rutile TiO2 with 2 Al_Ti and 1 V_O per 16-f.u. cell, min-energy config. found, (110) film, 50% of full strain to SnO2 lattice, SG Cm, ideal rutile axes, a ≤ b | DFT-LDA (remark: not checked against measurements; the rutile cell can't hold a distortion that may lower it; for one orientation of the dopants; the cell is polar, so this may be a frozen ferroelectric's response; undoped rutile TiO2 comes out much too soft; includes local shifts around the defects) | ionic polarization from formal charges 18.1 μC/cm²
4-formula-unit SrTiO3 perovskite supercell with 3 Ba substituted for Sr, lowest arrangement found, (110) film clamped to the lattice of SrRuO3, space group Pmm2, pseudocubic axes a ≤ b | r²SCAN+rVV10 (remark: not checked against measurements; for one orientation of the dopants; the cell is polar, so this may be a frozen ferroelectric's response; omits the quantum motion that keeps real SrTiO3 non-polar; includes local shifts around the defects) | ionic polarization from formal charges 19.1 μC/cm²
Ruddlesden-Popper phase Sr3Ti2O7, (001) film at +3% biaxial strain, space group Cmc21, the ideal Ruddlesden-Popper cell's axes a ≤ b | r²SCAN+rVV10 (remark: not checked against measurements; the cell is polar, so this may be a frozen ferroelectric's response) | ionic polarization from formal charges 19.8 μC/cm²
4-formula-unit SrTiO3 perovskite supercell with 3 Ba substituted for Sr, lowest arrangement found, (001) film clamped to the lattice of SrMoO3, space group Pm, pseudocubic axes a ≤ b | GGA-PBEsol (remark: not checked against measurements; for one orientation of the dopants; the cell is polar, so this may be a frozen ferroelectric's response; omits the quantum motion that keeps real SrTiO3 non-polar; includes local shifts around the defects) | ionic polarization from formal charges 20.5 μC/cm²
8-formula-unit SrTiO3 perovskite supercell with 4 Ca substituted for Sr, single SQS, (110) film under +2% biaxial strain, space group P1, pseudocubic axes a ≤ b | r²SCAN+rVV10 (remark: not checked against measurements; the perovskite cell's tilts and polarity may come from its cation order; for one orientation of the dopants; the cell is polar, so this may be a frozen ferroelectric's response; omits the quantum motion that keeps real SrTiO3 non-polar; includes local shifts around the defects) | ionic polarization from formal charges 30.7 μC/cm²
Sn-substituted rutile TiO2 (1 Sn_Ti per 8-f.u. cell), (101) film coherently strained to RuO2, space group P-1, ideal rutile axes | r²SCAN+rVV10 (remark: not checked against measurements; functionals disagree on whether it's polar; for one orientation of the dopants; undoped rutile TiO2 comes out much too soft; includes local shifts around the defects) | ionic polarization from formal charges 0.0 μC/cm²
rutile TiO2 with 2 Sc_Ti and 1 V_O per 16-f.u. cell, energetically most favorable arrangement found, stress-free (P1), referred to the ideal rutile cell with a ≤ b | DFT-LDA (remark: not checked against measurements; the rutile cell can't hold a distortion that may lower it; the cell is polar, so this may be a frozen ferroelectric's response; undoped rutile TiO2 comes out much too soft; includes local shifts around the defects) | ionic polarization from formal charges 6.6 μC/cm²
aluminum- and chlorine-doped TiO2 anatase (1 Al in place of titanium and 1 Cl in place of oxygen in 8 formula units), most stable arrangement identified, P1 cell fully relaxed at 0 GPa, ideal anatase axis convention with a ≤ b | GGA-PBEsol (remark: not checked against measurements; the cell is polar, so this may be a frozen ferroelectric's response; includes local shifts around the defects) | ionic polarization from formal charges 7.7 μC/cm²
4-formula-unit SrTiO3 perovskite supercell with 3 Ba substituted for Sr, lowest arrangement found, (001) film at -2% biaxial strain, space group P4mm, pseudocubic axes a ≤ b | DFT-LDA (remark: not checked against measurements; for one orientation of the dopants; the cell is polar, so this may be a frozen ferroelectric's response; omits the quantum motion that keeps real SrTiO3 non-polar; includes local shifts around the defects) | ionic polarization from formal charges 22.5 μC/cm²
perovskite SrTiO3 with 2 N for O and 1 O vacancy in 4 formula units, lowest arrangement found, stress-free, space group P1, pseudocubic axes a ≤ b ≤ c | GGA-PBEsol (remark: not checked against measurements; the cell is polar, so this may be a frozen ferroelectric's response; omits the quantum motion that keeps real SrTiO3 non-polar; includes local shifts around the defects) | ionic polarization from formal charges 11.2 μC/cm²
(Sc + Ta)-doped rutile TiO2 (8-f.u. cell, Ti sites substituted with 1 Sc and 1 Ta), lowest-energy configuration found, relaxed to zero stress, space group Cm, parent rutile axes with a ≤ b | DFT-LDA (remark: not checked against measurements; functionals give different space groups; the cell is polar, so this may be a frozen ferroelectric's response; undoped rutile TiO2 comes out much too soft; includes local shifts around the defects) | ionic polarization from formal charges 2.8 μC/cm²
rutile TiO2, (111) film biaxially strained by -2%, space group C2/m, indexed on the ideal rutile cell with a ≤ b | r²SCAN+rVV10 (remark: not checked against measurements; functionals disagree on whether it's polar; undoped rutile TiO2 comes out much too soft) | ionic polarization from formal charges 0.0 μC/cm²
perovskite SrTiO3 with 1 Ba for Sr in 4 formula units, (001) film at +1% biaxial strain, space group Pm, pseudocubic axes a ≤ b | DFT-LDA (remark: not checked against measurements; for one orientation of the dopants; the cell is polar, so this may be a frozen ferroelectric's response; omits the quantum motion that keeps real SrTiO3 non-polar; includes local shifts around the defects) | ionic polarization from formal charges 17.6 μC/cm²
perovskite SrTiO3 with 1 Y for Ti and 1 Ta for Ti in 4 formula units, lowest arrangement found, stress-free, space group P1, pseudocubic axes a ≤ b ≤ c | DFT-LDA (remark: not checked against measurements; the cell is polar, so this may be a frozen ferroelectric's response; omits the quantum motion that keeps real SrTiO3 non-polar; includes local shifts around the defects) | ionic polarization from formal charges 18.5 μC/cm²
8-formula-unit SrTiO3 perovskite supercell with 1 C substituted for Ti, stress-free, space group P1, pseudocubic axes a ≤ b ≤ c | r²SCAN+rVV10 (remark: not checked against measurements; the cell is polar, so this may be a frozen ferroelectric's response; omits the quantum motion that keeps real SrTiO3 non-polar; includes local shifts around the defects) | ionic polarization from formal charges 32.8 μC/cm²
perovskite BaTiO3 with 2 La for Ba and 1 Ba vacancy in 8 formula units, lowest arrangement found, stress-free, space group Cm, pseudocubic axes a ≤ b ≤ c | GGA-PBEsol (remark: not checked against measurements; functionals disagree on how polar it is; the cell is polar, so this may be a frozen ferroelectric's response; includes local shifts around the defects) | ionic polarization from formal charges 16.9 μC/cm²
rutile TiO2 with 1 Pb_Ti and 1 V_O per 8-f.u. cell, lowest-energy configuration found, relaxed to zero stress, space group Cm, parent rutile axes with a ≤ b | r²SCAN+rVV10 (remark: not checked against measurements; the rutile cell is partly reconstructed; the cell is polar, so this may be a frozen ferroelectric's response; undoped rutile TiO2 comes out much too soft; includes local shifts around the defects) | ionic polarization from formal charges 24.9 μC/cm²
SrTiO3/LaAlO3 superlattice (perovskite structure, (111) orientation), 2/2 cation-plane stacking, zero stress, P1 symmetry, pseudocubic a ≤ b ≤ c | DFT-LDA (remark: not checked against measurements; functionals give different space groups; the cell is polar, so this may be a frozen ferroelectric's response; omits the quantum motion that keeps real SrTiO3 non-polar) | ionic polarization from formal charges 4.2 μC/cm²
anatase-type TiO2 containing 1 interstitial H and 1 Ti-site Er for every 8 formula units, most stable arrangement identified, P1 cell fully relaxed at 0 GPa, ideal anatase axis convention with a ≤ b | GGA-PBEsol (remark: not checked against measurements; functionals disagree on whether it's polar; the cell is polar, so this may be a frozen ferroelectric's response; includes local shifts around the defects) | ionic polarization from formal charges 5.5 μC/cm²
Y/V co-substituted anatase TiO2 with 1 Y and 1 V on the Ti sublattice per 8 f.u., minimum-energy configuration among those tried, stress σ = 0, SG Cm, ideal anatase axes a ≤ b | r²SCAN+rVV10 (remark: not checked against measurements; functionals give different space groups; the cell is polar, so this may be a frozen ferroelectric's response; includes local shifts around the defects) | ionic polarization from formal charges 7.5 μC/cm²
rutile TiO2 with 1 Ti replaced by W and 2 O by N in a supercell of 8 formula units, lowest-energy configuration found, relaxed to zero stress, space group Cm, parent rutile axes with a ≤ b | DFT-LDA (remark: not checked against measurements; the cell is polar, so this may be a frozen ferroelectric's response; undoped rutile TiO2 comes out much too soft; includes local shifts around the defects) | ionic polarization from formal charges 17.5 μC/cm²
rutile TiO2, (101) film clamped to the lattice of SnO2, space group Pc, the ideal rutile cell's axes | GGA-PBEsol (remark: not checked against measurements; the cell is polar, so this may be a frozen ferroelectric's response; undoped rutile TiO2 comes out much too soft) | ionic polarization from formal charges 36.8 μC/cm²
Ruddlesden-Popper Sr3Ti2O7 with 1 K_Sr + 1 Ta_Ti in a supercell of 2 formula units, lowest arrangement found, stress-free, space group Amm2, the ideal Ruddlesden-Popper cell's axes a ≤ b | GGA-PBEsol (remark: not checked against measurements; the cell is polar, so this may be a frozen ferroelectric's response; its symmetry isn't settled; includes local shifts around the defects) | ionic polarization from formal charges 3.5 μC/cm²
anatase TiO2 supercell of 12 formula units containing 3 substitutional Sc (Ti site) and 1 interstitial Sc, most stable arrangement identified, P1 cell fully relaxed at 0 GPa, ideal anatase axis convention with a ≤ b | DFT-LDA (remark: not checked against measurements; the cell is polar, so this may be a frozen ferroelectric's response; includes local shifts around the defects) | ionic polarization from formal charges 5.3 μC/cm²
perovskite SrTiO3 with 4 Y for Sr and 4 Al for Ti in 8 formula units, one quasi-random cell, stress-free, space group P1, pseudocubic axes a ≤ b ≤ c | r²SCAN+rVV10 (remark: not checked against measurements; the cell is polar, so this may be a frozen ferroelectric's response; omits the quantum motion that keeps real SrTiO3 non-polar; includes local shifts around the defects) | ionic polarization from formal charges 2.9 μC/cm²
perovskite CaTiO3 with 2 N for O and 1 O vacancy in 8 formula units, lowest arrangement found, stress-free, space group P1, pseudocubic axes a ≤ b ≤ c | r²SCAN+rVV10 (remark: not checked against measurements; the cell is polar, so this may be a frozen ferroelectric's response; includes local shifts around the defects) | ionic polarization from formal charges 7.5 μC/cm²
perovskite-type SrTiO3 in which lanthanum replaces 1 of the strontium atoms and aluminum replaces 1 of the titanium atoms in 4 formula units, lowest arrangement found, (001) film clamped to the lattice of SrRuO3, space group P1, pseudocubic axes a ≤ b | GGA-PBEsol (remark: not checked against measurements; for one orientation of the dopants; the cell is polar, so this may be a frozen ferroelectric's response; omits the quantum motion that keeps real SrTiO3 non-polar; includes local shifts around the defects) | ionic polarization from formal charges 6.0 μC/cm²
TiO2 (anatase, 24 f.u.) with 2 of the Ti sites occupied by In and 1 of the O sites vacant, lowest-energy ordering found, stress-free Pmm2 structure, ideal anatase setting with a ≤ b | GGA-PBEsol (remark: not checked against measurements; the cell is polar, so this may be a frozen ferroelectric's response; includes local shifts around the defects) | ionic polarization from formal charges 1.3 μC/cm²
(Pb + Ta)-doped rutile TiO2 (8-f.u. cell, Ti sites substituted with 1 Pb and 2 Ta), lowest-energy configuration found, relaxed to zero stress, space group Cm, parent rutile axes with a ≤ b | DFT-LDA (remark: not checked against measurements; the cell is polar, so this may be a frozen ferroelectric's response; undoped rutile TiO2 comes out much too soft; includes local shifts around the defects) | ionic polarization from formal charges 15.6 μC/cm²
a (111) superlattice of perovskite SrTiO3 and CaHfO3, 1 and 1 cation planes in turn, stress-free, space group Pc, pseudocubic axes a ≤ b ≤ c | GGA-PBEsol (remark: not checked against measurements; the cell is polar, so this may be a frozen ferroelectric's response; omits the quantum motion that keeps real SrTiO3 non-polar) | ionic polarization from formal charges 2.8 μC/cm²
4-formula-unit SrTiO3 perovskite supercell with 1 Zr substituted for Ti, P4 phase, (001) film, biaxial strain of -3%, a ≤ b in pseudocubic notation | DFT-LDA (remark: not checked against measurements; for one orientation of the dopants; the cell is polar, so this may be a frozen ferroelectric's response; omits the quantum motion that keeps real SrTiO3 non-polar; includes local shifts around the defects) | ionic polarization from formal charges 12.8 μC/cm²
Ruddlesden-Popper Ba2TiO4, (001) film at 0% biaxial strain, space group Fmm2, the ideal Ruddlesden-Popper cell's axes a ≤ b | r²SCAN+rVV10 (remark: not checked against measurements; functionals disagree on whether it's polar; the cell is polar, so this may be a frozen ferroelectric's response) | ionic polarization from formal charges 7.8 μC/cm²